Computed values

Crystal  Case  Functional  Remark  ¹⁷O QCC (C_Q) [MHz]
amorphous InZnO_x (In/Zn = 1/3)  O atom (bonded to 1 In and 3 Zn; 3.17 Å from the defect) at interstitial H (charge -1; as a hydroxyl; nearest metals Zn at 2.3 Å, Zn at 2.4 Å, Zn at 2.5 Å, Zn at 2.5 Å and Zn at 2.5 Å)  HSE06 on r²SCAN geometries  such values missed their lab check; a learned potential made the glass; it may ionize in a larger cell; metals trap two of the electrons, and in HSE06 such forms are almost never as stable as charge +1  3.43